Simulation summary

monoclinic ZrO2 [P21/c], Sc on Zr's site next to Ta on Zr's site, charge -1, spin 1/2, about C1 symmetry, nucleus: Zr with 7 O at 2.06 to 2.26 Å, 3.47 Å from the atom with the most spin | HSE06 | N↑ − N↓ in the atom's Voronoi cell 0.013 electrons | s-orbital spin population in the atom's PAW sphere 0.002 electrons | integrated d spin density inside the atomic PAW sphere 0.009 electrons
aqueous cleavage of the Si-O bond of Si(OH)3-OB(OH)3⁻ (a cluster model of borosilicate glass) by HF with H3PO4, 3 additional explicit water molecules, 1 M preassociated etchant, associative pathway | LC-ωPBE-D3(BJ)/SMD//B3LYP-D4 (remark: this method missed its lab check) | Gibbs free energy of activation ΔG‡ at 25 °C for the greatest climb from the reactants or any previously reached minimum 60.0 kJ mol⁻¹ | log10 of the pseudo-first-order Eyring rate constant per bond in s⁻¹ at 25 °C and 1 mol/L preassociated etchant 2.3
monoclinic hafnium oxide, O-site S complexed with an O monovacancy, 3-fold Hf-coordinated O site (mean distance 2.08 Å) and 3-fold Hf-coordinated O site (mean distance 2.08 Å), total magnetic moment 1 μB for q = +3 and 0 μB for q = +2, metastable configuration for q = +2 | HSE06 (remark: it has rearranged away from the named sites; one charge is never the lowest (negative U); such values missed their lab check) | 0 K emission peak width (FWHM) for capture of a CBM electron by the +3 charge state 0.57 eV
AlN (aluminum nitride), Al-site Si complexed with Al-site Ti, charge -1, spin 3/2, about C1 symmetry, nucleus: Al with 4 N at 1.85 to 1.91 Å, 5.24 Å from the atom with the most spin | r²SCAN on HSE06 geometries | quadrupole coupling constant CQ(²⁷Al) -3.20 MHz | N↑ − N↓ in the atom's Voronoi cell 0.017 electrons
N dangling bond (backed by two Si) with added OH near the interface of nitrided SiO2 on Si(001), within non-crystalline SiO2, 2.0 Å from interface no. 2 | HSE06 (remark: one site in one model; the site was built around H, so may be tight; a lower structure may be missing; not checked against measurements) | dissociation energy into the defect plus a free OH radical (positive if bound), charge 0 conserved 2.52 eV | Eb(OH) relative to the isolated OH radical, Eb > 0 if bound, EF = EV of Si 2.29 eV | ΔEb (positive if bound) vs. free •OH, EF = (E_VBM + E_CBM)/2 of Si 1.72 eV | OH-radical binding energy, positive if bound, Fermi level at the conduction-band bottom of Si 1.16 eV
clean C54-TiSi2(001), F atom (in F4Ta; bonded to Ta, and to Ti of the surface; one of 2 alike) of reacted TaF5 (split into F4Ta (on Si and Ti) and F (on Ti)), adsorbate coverage of 0.64 per nm² | PBEsol ΔSCF on r²SCAN+rVV10 geometries (remark: its lab check passed, but had no case like this; the thin slab distorts; the surface is metastable, as it has a lower form; other products may be lower) | F 1s core-level binding energy (CLBE, Fermi-level reference, aligned to one measured peak) 685.25 eV
Sb-doped Σ5 (001) twist grain boundary in bcc Mo, 0.99 nm² per solute atom | RPBE (remark: the same calculation in r2SCAN missed its lab check) | energy change on moving the solute from a substitutional site in bulk Mo to the most stable segregation site -0.78 eV
non-crystalline Ga2O3, Ga atom (bonded to 4 O; to 5 O without the defect; 3.84 Å from the defect) at an O vacancy (charge 0; the missing O was bonded to 4 Ga; nearest metals Ga at 1.2 Å, Ga at 1.7 Å, Ga at 2.2 Å, Ga at 2.5 Å and Ga at 3.5 Å) | LAK on r²SCAN geometries (remark: such values missed their lab check; a learned potential made the glass) | NQCC C_Q for Ga-71 22.9 MHz
GaN (gallium nitride), Ga-site Li complexed with N-site P, charge -1, spin 1/2, about C3v symmetry, nucleus: Ga with 3 N at 1.93 to 1.95 Å and 1 P at 2.24 Å, 2.24 Å from the atom with the most spin, mean of 3 alike | PBEsol on HSE06 geometries | CQ(⁶⁹Ga) -5.93 MHz | N↑ − N↓ in the atom's Voronoi cell 0.017 electrons
(100)-oriented TiN with 22.4 × 10¹⁴ hydrogen atoms/cm² added to its bare surface, recoil ejection of NH3 from the surface, 1.163 eV center-of-mass recoil of NH3 along the outward normal, with its N atom 0.64 Å below the highest atom and 1 N-Ti bond to the substrate, cell area 0.71 nm², T = 0 K, one trajectory | r²SCAN molecular dynamics (remark: may be off, as the trajectory didn't conserve energy well) | spin magnetic moment within the atom-centered spheres of the NH3 at 14.8 fs into the trajectory 0.00 μ_B | spin magnetic moment within the atom-centered spheres of the NH3 at 34.3 fs into the trajectory 0.00 μ_B | spin magnetic moment within the atom-centered spheres of the NH3 at 59.8 fs into the trajectory 0.00 μ_B | spin magnetic moment within the atom-centered spheres of the NH3 at 88.3 fs into the trajectory 0.00 μ_B | spin magnetic moment within the atom-centered spheres of the NH3 at 119.8 fs into the trajectory 0.00 μ_B
V_O in a-In-W-O (In:W = 14:1), site-averaged (5 sites, 3 In per O site), EF = CBM, vs ½O2 | HSE06 (remark: a learned potential made the glass; not checked against measurements; single trapped electrons weren't searched, and may be lower in hybrids; some of its traps are shallow in r2SCAN, and may ionise in a larger cell; at some sites another trap is over 1 eV lower) | formation energy at charge 0 2.96 eV
amorphous oxide of In and Zn in the atomic ratio 1:2, In atom (bonded to 5 O; 3.94 Å from the defect) at an O vacancy (charge +2; the missing O was bonded to 2 In and 2 Zn; nearest metals Zn at 2.1 Å, Zn at 2.3 Å, In at 2.4 Å, In at 2.4 Å and Zn at 2.8 Å) | r²SCAN (remark: such values missed their lab check, which had only other elements; a learned potential made the glass; includes a lasting rearrangement of the glass) | QCC C_Q for In-115 164 MHz | EFG tensor asymmetry 0.68
bare θ-TaN(0001), ending in Ta, ordered monolayer of the phosphonic acid C4H11O3P (R-PO(OH)2 → RPO3H* + ½ H2, R = butyl), Γ = 3.84 molecules nm⁻², 2/cell | optB88-vdW on rev-vdW-DF2 geometries (remark: not checked against measurements; noisy by about 0.05 eV) | WF of the uncoated surface 5.26 eV
aqueous conversion of [La(C10H12N2O8)(H2O)3]⁻ (roughly capped square antiprismatic, singlet, ligand bound by 2 amine N and 4 carboxyl O) to [La(C10H12N2O8)]⁻ (octahedral, singlet, ligand bound by 2 amine N and 4 carboxyl O), balanced by liquid water; ligand, in any protonation state: ethylenediaminetetraacetate | r²SCAN-D4/SMD//B3LYP-D4 with no outer waters (remark: not checked against measurements) | standard-state Gibbs free energy change (25 °C) -5.8 kJ mol⁻¹
4H-silicon carbide, C-site B complexed with Si on the C site, 4H polytype, charge 0, spin 1/2, on the quasi-cubic site of C and the quasi-cubic site of C, about C1 symmetry, nucleus: Si with 3 C at 1.87 to 1.88 Å and 1 Si at 2.20 Å, 4.91 Å from the atom with the most spin | DD-PBE0 on HSE06 geometries | N↑ − N↓ in the atom's Voronoi cell 0.060 electrons
amorphous Ga-Zn oxide (Ga:Zn = 2:1), O atom (bonded to 2 Ga and 1 Zn; 3.11 Å from the defect) at interstitial H (charge -1; as a hydroxyl; nearest metals Ga at 2.5 Å, Ga at 2.7 Å, Ga at 3.1 Å, Ga at 3.3 Å and Ga at 3.3 Å) | r²SCAN (remark: such values missed their lab check; a learned potential made the glass; metals trap two of the electrons; includes a lasting rearrangement of the glass) | C_Q (e²qQ/h) of ¹⁷O 4.28 MHz | EFG tensor asymmetry 0.51